DFT results

* Rb8Co3O8 (C2/m): r2SCAN+U n-type DOS effective mass 11 m₀, conduction-band effective DOS at 300 K 8.9e+20 per cm³, energy separation to the next conduction band of the same spin 0.23 eV, separation between E_c↑ and E_c↓ 0.35 eV, valence-band hole effective mass 22 m₀, m_dh* 16 m₀
* SrMgSnP2O8 (P-1): r2SCAN meta-GGA n-type DOS effective mass 3.9 m₀, conduction-band effective DOS at 300 K 1.9e+20 per cm³, spacing of the two lowest CBs 0.66 eV, valence-band hole effective mass 2.8 m₀, m_dh* 6.5 m₀, VB effective density of states at 300 K 4.1e+20 per cm³
* Ga3Li2SbO8 (R-3m): r2SCAN meta-GGA n-type DOS effective mass 0.38 m₀, conduction-band effective DOS at 300 K 5.8e+18 per cm³, spacing of the two lowest CBs 2.50 eV, valence-band hole effective mass 4.1 m₀, m_dh* 9.9 m₀, VB effective density of states at 300 K 7.9e+20 per cm³
* KGeClF2 (P21/m): r2SCAN meta-GGA n-type DOS effective mass 3.7 m₀, conduction-band effective DOS at 300 K 1.8e+20 per cm³, spacing of the two lowest CBs 0.27 eV, valence-band hole effective mass 1.5 m₀, m_dh* 3.7 m₀, VB effective density of states at 300 K 1.8e+20 per cm³
* CdLiSBr (P3m1): r2SCAN+rVV10 n-type DOS effective mass 0.24 m₀, conduction-band effective DOS at 300 K 2.9e+18 per cm³, spacing of the two lowest CBs 2.76 eV, valence-band hole effective mass 0.90 m₀, m_dh* 2.4 m₀, VB effective density of states at 300 K 9.3e+19 per cm³
* C13H19N5O3 (P-1): r2SCAN+rVV10 n-type DOS effective mass 6.8 m₀, conduction-band effective DOS at 300 K 4.4e+20 per cm³, spacing of the two lowest CBs 0.01 eV, valence-band hole effective mass 22 m₀, m_dh* 12 m₀, VB effective density of states at 300 K 1.1e+21 per cm³
* Bi6MgO15P2 (C2): r2SCAN meta-GGA n-type DOS effective mass 0.90 m₀, conduction-band effective DOS at 300 K 2.1e+19 per cm³, spacing of the two lowest CBs 0.38 eV, valence-band hole effective mass 15 m₀, m_dh* 9.2 m₀, VB effective density of states at 300 K 7e+20 per cm³
* OsNa3K2O6 (C2/m): r2SCAN meta-GGA n-type DOS effective mass 9.7 m₀, conduction-band effective DOS at 300 K 7.5e+20 per cm³, energy separation to the next conduction band of the same spin 0.00 eV, valence-band hole effective mass 20 m₀, m_dh* 16 m₀, VB effective density of states at 300 K 1.6e+21 per cm³
* CuRb5O2Te (P4/mmm): r2SCAN+rVV10 n-type DOS effective mass 0.93 m₀, conduction-band effective DOS at 300 K 2.2e+19 per cm³, spacing of the two lowest CBs 1.33 eV, valence-band hole effective mass 3.9 m₀, m_dh* 9.2 m₀, VB effective density of states at 300 K 7.1e+20 per cm³
* HfSnB2O6 (R-3): r2SCAN meta-GGA n-type DOS effective mass 2.8 m₀, conduction-band effective DOS at 300 K 1.2e+20 per cm³, spacing of the two lowest CBs 0.31 eV, valence-band hole effective mass 1.7 m₀, m_dh* 5.2 m₀, VB effective density of states at 300 K 3e+20 per cm³
* BaK3I4 (P63/mmc): r2SCAN+rVV10 n-type DOS effective mass 0.33 m₀, conduction-band effective DOS at 300 K 4.8e+18 per cm³, energy separation to the next conduction band of the same spin 0.00 eV, separation between E_c↑ and E_c↓ 0.25 eV, valence-band hole effective mass 0.78 m₀, m_dh* 1.2 m₀
* Tl2CeBr6 (R-3): r2SCAN+rVV10 n-type DOS effective mass 38 m₀, conduction-band effective DOS at 300 K 5.8e+21 per cm³, spacing of the two lowest CBs 0.16 eV, valence-band hole effective mass 3.7 m₀, m_dh* 11 m₀, VB effective density of states at 300 K 9.7e+20 per cm³